formula; symmetry; system; method; remark; formation enthalpy [eV]
Rb4TlF5; I4, No. 79; v_Tl×, supercell size: 40 atoms, reference: pure elements; LDA; doubtful: it includes the strain energy of another functional's geometry; 1.94
Y2FeC2; C2/m, No. 12; v_Y× (5-fold site), supercell size: 30 atoms, reference: pure elements; r²SCAN+rVV10; doubtful: it includes the strain energy of another functional's geometry; 4.76
ordered Hf0.5Ti1.5C; P-3m1, No. 164; Ti_Hf×, supercell size: 36 atoms, reference: pure elements; PET-MAD-S 1.6 (machine-learned potential); -; -0.08
BaPdGa; P63/mmc, No. 194; O_i×, supercell size: 24 atoms, reference: pure elements; SevenNet-0 (machine-learned potential); -; -3.34
Y2IrNiB2N2; P-4m2, No. 115; B_Ni×, supercell size: 32 atoms, reference: pure elements; GGA-PBEsol; -; 1.97
K7NbAs4; Pmn21; neutral K vacancy (11-fold site), 24-atom cell, from the pure elements; r²SCAN; -; 1.40
Ga2Al2P3As; Pm; neutral Ga interstitial, 32-atom cell, from the pure elements; HSE; doubtful: it includes the strain energy of another functional's geometry; 3.94
Ti4RhPd; P4/mmm, No. 123; Rh_Ti× (next to 4 Pd, 1 Rh and 9 Ti), supercell size: 54 atoms, reference: pure elements; mBEEF; doubtful: it includes the strain energy of another functional's geometry; -0.21
CaTaPd6; P4/mmm, No. 123; H_i×, supercell size: 32 atoms, reference: pure elements; HSE; doubtful: it includes the strain energy of another functional's geometry; -0.22
ScInTe2; R3m, No. 160; v_In×, supercell size: 28 atoms, reference: pure elements; HSE; doubtful: it includes the strain energy of another functional's geometry; 0.22
half-Heusler lithium magnesium nitride; -; v_Li×, supercell size: 48 atoms, reference: pure elements; r²SCAN+rVV10; doubtful: it includes the strain energy of another functional's geometry; 2.20
Ca3Al4Sn2; P31m, No. 157; v_Al× (9-fold site), supercell size: 54 atoms, reference: pure elements; HSE; doubtful: it includes the strain energy of another functional's geometry; 1.02